Computed values

crystal  space group  system  lab value  theory  remark  result
tetragonal CsVF<sub>4</sub>  P4/mbm  -  -  r2SCAN+U  -  formation energy -3.22 eV per atom
tetragonal MgMn<sub>3</sub>Sb<sub>2</sub>  P4/nmm  -  -  DFT (r2SCAN)  -  formation energy -0.24 eV per atom
orthorhombic TiNiAl  Cmcm  -  -  DFT (r2SCAN)  -  formation energy -0.55 eV per atom
orthorhombic Li<sub>7</sub>CuF<sub>9</sub>  Fmm2  -  -  DFT (r2SCAN)  -  formation energy -2.90 eV per atom
tetragonal Y<sub>5</sub>CoB  P4/nmm  -  -  DFT (r2SCAN)  -  largest atomic moment 0.48 μB; magnetisation 0.00 T; size of the spin polarisation at Fermi level 0.0 %
tetragonal Mn<sub>2</sub>IrP<sub>2</sub>  P4<sub>2</sub>/nmc  -  -  DFT (r2SCAN)  -  density 8.13 g/cm³; cohesive energy 4.65 eV/atom; states at Fermi level 0.406 per eV per atom
monoclinic Hf<sub>4</sub>CuSi<sub>4</sub>  C2/m  -  -  DFT (PBE)  -  density 9.90 g/cm³; energy above competing phases -8 meV/atom; cohesive energy 6.02 eV/atom; states at Fermi level 0.36 per eV per atom
monoclinic RuOCl<sub>2</sub>·2H<sub>2</sub>O  C2/m  -  -  r2SCAN+rVV10  -  energy above competing phases 2 meV/atom
BN  F-43m  -  density = 3.48 g/cm³ (cubic, zincblende, theoretical density), cohesive energy = 309 kcal/mol (cubic, four-coordinate structure)  DFT (r2SCAN)  -  density 3.50 g/cm³; energy above competing phases 59 meV/atom; cohesive energy 6.81 eV/atom
tetragonal MnOF<sub>2</sub>  I4/mcm  -  -  r2SCAN+U  -  density 3.52 g/cm³; energy above competing phases 268 meV/atom; states at Fermi level 0.34 per eV per atom
hexagonal CsLuO<sub>2</sub>  P6<sub>3</sub>/mmc  -  -  DFT (r2SCAN)  -  calculated band gap 2.98 eV
cubic Ti<sub>6</sub>RhGa  Pm-3  -  -  DFT (PBE)  -  energy above competing phases 35 meV/atom
Ta2FePtSn2  P-4m2  -  -  DFT (r2SCAN)  -  density 12.52 g/cm³; energy above competing phases -22 meV/atom; cohesive energy 5.77 eV/atom
RbBF4  Pnma  -  -  r2SCAN+rVV10  -  bulk modulus 24 GPa
Br2CrIK  P4/mbm  -  -  r2SCAN+rVV10  -  largest atomic moment 3.64 μB; magnetisation 0.31 T; size of the spin polarisation at Fermi level 100 %; lead of parallel spins over the best other order 60 meV per magnetic atom
RbLuS2  R-3m  -  -  DFT (r2SCAN)  -  electronic permittivity by r2SCAN 4.57
tetragonal Rb<sub>2</sub>LiFeAs<sub>2</sub>  P-4m2  -  -  r2SCAN+rVV10  -  volume 25.0 Å³ per atom
cubic Cu<sub>6</sub>SnWS<sub>8</sub>  F-43m  -  density = 4.934 g/cm³ (kiddcreekite, cubic, X-ray density)  DFT (r2SCAN)  -  density 4.66 g/cm³; energy above competing phases 136 meV/atom; cohesive energy 3.99 eV/atom
orthorhombic Sr<sub>2</sub>Cu<sub>3</sub>O<sub>5</sub>  Cmmm  -  -  DFT (r2SCAN)  -  density 5.63 g/cm³; energy above competing phases 5 meV/atom; cohesive energy 4.65 eV/atom
orthorhombic ScNiH<sub>3</sub>  Cmcm  -  -  DFT (r2SCAN)  the magnetic order is undecided  net magnetic moment 0.14 μB per atom
orthorhombic Mg<sub>3</sub>VO<sub>4</sub>  Cmmm  -  -  DFT (r2SCAN)  -  volume 9.5 Å³ per atom
hexagonal Zr<sub>2</sub>MoRe<sub>3</sub>  P6<sub>3</sub>/mmc  -  -  DFT (PBE)  -  formation energy -0.30 eV per atom
cubic Ra<sub>2</sub>LaSbO<sub>6</sub>  Fm-3m  -  -  hybrid DFT (HSE06)  -  calculated least direct gap 5.47 eV
TaV3C4  I4/mmm  -  -  DFT (r2SCAN)  -  formation energy -0.53 eV per atom
orthorhombic PbLuO<sub>2</sub>F  Pnma  -  -  DFT (r2SCAN)  -  formation energy -2.96 eV per atom
triclinic NaLi<sub>2</sub>AlH<sub>6</sub>  P1  -  -  DFT (r2SCAN)  -  formation energy -0.30 eV per atom
MnNa<sub>2</sub>H<sub>2</sub>O  Cc, #9  transition: Néel  -  r2SCAN fit to orders, Monte Carlo  -  Néel temperature by the fit to orders 411 K
trigonal KIr<sub>2</sub>O<sub>6</sub>  P-31m  -  -  DFT (r2SCAN)  -  volume 15.3 Å³ per atom
tetragonal SrMg<sub>2</sub>Rh<sub>2</sub>  I4/mmm  -  -  DFT (r2SCAN)  -  formation energy -0.31 eV per atom
rhombohedral Li<sub>5</sub>Ga<sub>2</sub>  R-3m  compare: mixture  -  PBEsol against the same mixture  -  energy in PBEsol above the mixture of its competing phases -1 meV per atom
monoclinic MgVSi<sub>2</sub>O<sub>6</sub>  C2/c  -  -  r2SCAN+U  -  formation energy -2.94 eV per atom
tetragonal KAgH<sub>2</sub>  I4/mcm  -  -  hybrid DFT (HSE06)  -  calculated band gap 0.93 eV